At the r2SCAN+rVV10 level, the reaction MoCl5 → MoCl4* + Cl* at a full inhibitor layer of benzaldehyde (bound by benzaldehyde → benzaldehyde*; 2.2 per nm²), less one molecule per cell, on clean (100) surface of TiN (1.78 nm² supercell) (remark: an unconfirmed saddle; other bonds change too; the inhibitors move aside, over an unknown barrier) shows a Bader net atomic charge of the reacting Ti at the saddle point of 1.93 e, a Bader net atomic charge of the reacting Mo at the saddle point of 1.36 e and a Bader net atomic charge of the reacting Cl at the saddle point of -0.68 e. According to r2SCAN+rVV10, bis(acetylacetonato)dicarbonylruthenium adsorbed on a full inhibitor layer of bis(dimethylamino)dimethylsilane (bound by SiMe2(NMe2)2 → SiC6H17N2* + ½ H2; 1.9 per nm²), less one molecule per cell, on bare Ru(0001) (1.57 nm² cell) (remark: not checked against measurements) has an energy of molecular adsorption, with negative values meaning bound of -2.63 eV. According to transition-state theory on HSE06-D3(BJ)//r2SCAN+rVV10, the reaction O-H* + Ru(EtCp)2 → O-Ru(EtCp)* + EtCpH (Ru(EtCp)2 = bis(ethylcyclopentadienyl)ruthenium) at a full inhibitor layer of bis(dimethylamino)dimethylsilane (bound by SiMe2(NMe2)2 + H* → SiC4H12N* + C2H7N; 2.1 per nm²), less one molecule per cell, on amorphous SiO2 with 4.1×10¹⁴ OH/cm² (10 Pa gas pressure, 1.45 nm² cell) (remark: not checked against measurements; one patch of a glass that a learned potential made; the reference layer relaxed to a lower form; the slab has a lower form; with estimated vibrations) has a log10 k_des (k_des in s⁻¹) for the gaseous product at 250 °C of 9.0 and a log10 of the fraction of impinging molecules that react at 250 °C of -21.9. According to transition-state theory on optB88-vdW//r2SCAN+rVV10, (1,3-cyclohexadiene)(methylcyclopentadienyl)iridium adsorbed on bare Cu(111) (0.88 nm² cell, gas at 10 Pa) (remark: not checked against measurements) has a base-10 logarithm of the equilibrium fractional coverage of the intact adsorbate at 250 °C, without reactions of -6.1. According to transition-state theory on optB88-vdW//r2SCAN+rVV10, the reaction MoO2Cl2 → MoO2Cl* + Cl* at a full inhibitor layer of aniline (bound by aniline → C6H6N* + H*; 1.7 per nm²) on HfO2 (amorphous, bare surface) (10 Pa gas pressure, 1.19 nm² cell) (remark: not checked against measurements; from a constrained structure, not a true saddle; in the adsorbed product the ligand only bridges to the surface; no saddle was found; one patch of a glass that a learned potential made; the product can fall back, so it assumes a further step that takes 1 s; with estimated vibrations) has a log₁₀ of the net reaction rate per surface site (s⁻¹) at 250 °C, side reactions ignored of -4.1, a log₁₀ of the net reaction rate per surface site (s⁻¹) at 400 °C, side reactions ignored of -5.7 and a log₁₀ of the net reaction rate per surface site (s⁻¹) at 550 °C, side reactions ignored of -7.1. At the transition-state theory on r2SCAN+rVV10 level, the reaction Hf(NMe2)4 → C8H23HfN4* + H* (by C-H scission; Hf(NMe2)4 = tetrakis(dimethylamido)hafnium) at a full inhibitor layer of acetone (bound by acetone → C3H5O* + ½ H2; 4.7 per nm²), less one molecule per cell, on W(110) (clean surface) (10 Pa gas pressure, 1.48 nm² cell) (remark: not checked against measurements; assumes that the H is carried off; with estimated vibrations) shows a log₁₀ of the net reaction rate per surface site (s⁻¹) at 150 °C, side reactions ignored of -3.5, a log₁₀ of the net reaction rate per surface site (s⁻¹) at 250 °C, side reactions ignored of -4.1 and a log₁₀ of the net reaction rate per surface site (s⁻¹) at 350 °C, side reactions ignored of -4.5.